1. substrate-free Hf₀.₅Zr₀.₅O₂ film with a thickness of 8 cation layers, cut parallel to the (011) plane of the polar Pca21 crystal, polar axis c, Hf and Zr in alternate planes, with 2 × (F⁻ added on the positive face and O replaced by F on the negative face) per 37 Å² cell, faces named by its polarization as cut: r²SCAN+rVV10 (remark: not checked against measurements; the film left that phase as it relaxed, and what it became depends on the search) surface excess stress per side of the slab, parallel to the 5.25 Å cell axis (negative if compressive) -2.51 N/m, excess stress per surface transverse to the 5.25 Å cell edge (positive values tensile) 2.03 N/m, magnitude of the excess shear force per unit length per face along the 5.25 Å cell edge 0.23 N/m